Simulation summary

We ran PET-OMat-S (machine-learned potential) on TiWSi4 (Amm2, no. 38) and found that its bulk modulus B is 151 GPa.
When In2Al4AsPSb4 (P3m1) (+2.25% shear strain between [1-100] and [11-20]) is calculated with SevenNet-0 (machine-learned potential), the ΔE vs. the undeformed cell is 0.820 meV atom⁻¹ and the shear stress σ_s is 0.400 GPa.
When Zn6S4SeTe (P3m1, no. 156) is calculated with GGA-PBEsol, the formation energy per atom is -0.69 eV per atom.
We ran GGA-PBE on a freestanding sheet of Bi2SeTe2 (in-plane uniaxial ε = +2%, ⊥ shortest lattice translation) and found that its computed smallest direct gap is 1.121 eV.
We ran GGA-PBEsol on SnCaHf2O6 (Pmm2) (at 6 GPa) and found that its volume is 13.3 A^3/atom.
When GaAl2Sb3 (P3m1) is calculated with HSE06@PBE, the computed smallest direct gap is 1.168 eV.
We ran PET-OMat-S (machine-learned potential) on ordered Sn0.5Ge0.5 (P63mc, no. 186) (+1.6% [11-20] uniaxial strain) (remark: without LO-TO splitting) and found that its highest phonon wavenumber at q = 0 (without LO–TO splitting) is 220 cm⁻¹.
When ordered In0.75Ga0.25Se (Cm, no. 8) (+3.6% strain along [010], no Poisson relaxation) is calculated with PBE+D3(BJ), the mean distance to the closest neighbouring atom is 2.603 Å, the minimum first-shell coordination distance d_min of Se is 2.491 Å and the d_max from Se to its first coordination shell is 2.690 Å.
When Sn2FeNbO6 (P4/mmm) is calculated with GGA-PBEsol, the net magnetic moment μ is 0.27 μ_B/atom.
When MnNi4Co5 (P3m1, no. 156) is calculated with MEAM (force field), the volume is 11.1 A^3/atom.
When CuGaSeTe (Cc, no. 9) is calculated with GGA-PBE, the minimum first-shell coordination distance d_min of Cu is 2.445 Å and the d_max from Cu to its first coordination shell is 2.587 Å.
We ran HSE06@PBE on a sheet of Zr4S5Se3 (+0.8% biaxial strain in its plane) and found that its valence band maximum below the vacuum level is 6.45 eV.
We ran MS2 on LiMgNdHg (F-43m, no. 216) (remark: not the ground state) and found that its volume is 24.1 A^3/atom.
We ran PET-MAD-S 1.6 (machine-learned potential) on MgSO4 (magnesium sulfate) (Cmcm, no. 63) (-2.25% strain along [010], no Poisson relaxation) and found that its ΔE vs. the undeformed cell is 2.346 meV atom⁻¹ and its uniaxial stress (+ tensile, − compressive) is -3.077 GPa.
We ran CHGNet 0.3.0 (machine-learned potential) on LaSbAl2O6 (R32, no. 155) and found that its lowest zone-center optical phonon frequency (negative if imaginary) is -179.2 cm⁻¹.
We ran GGA-PBEsol on ordered K0.5Na0.5NbO3 (R3m, no. 160) (strained +2.4% in shear between [0001] and [1-100]) and found that its computed electronic band gap is 2.19 eV.